Computed values

Cs4Zr5O12 (P6_3/mmc), (0001) surface plane; r²SCAN+rVV10; ionization potential 3.67 eV
InGaTe3 (Cc), (010) surface plane; r²SCAN+rVV10; ionization potential 5.24 eV
Zn2Mn3O8 (P4332), (110) surface; DFT (r2SCAN); ionization potential 7.25 eV
Fr3WAsSe3 (Pnma), (010) surface; DFT (r2SCAN); ionization potential 3.37 eV
CdIn2GeP4 (I-42m), (102) surface; r²SCAN+rVV10; ionization potential 5.45 eV
AcBiO2Te (Cmcm), (110) surface plane; r²SCAN+rVV10; ionization potential 4.85 eV
Mg3Ru(SO4)4 (C2/m), (112) surface plane; DFT (r2SCAN); ionization potential 5.65 eV
CsGaOF2 (Pbcm), (010) surface; DFT (r2SCAN); ionization potential 6.27 eV
Ni6V2O9 (P-1), (113) surface plane; DFT (r2SCAN); ionization potential 3.75 eV
Cs2AuF (Pnma), (001) surface plane; r²SCAN+rVV10; ionization potential 4.15 eV
CsAc3SbAsTe2 (P2/m), (001) surface plane; r²SCAN+rVV10; ionization potential 1.76 eV
FeOCl-type TiOCl, (001) surface plane; DFT (r2SCAN); ionization potential 5.31 eV